crystal & symmetry & case & method & enthalpy relative to the R3m structure [meV/atom] \\
\hline
hexagonal WS2 & P6_3/mmc & at p = 3 GPa & rev-vdW-DF2 & 0.00 \\
ZnSiN2 & P21/c & at 5 GPa & PET-OMat-S (machine-learned potential) & -206.7 \\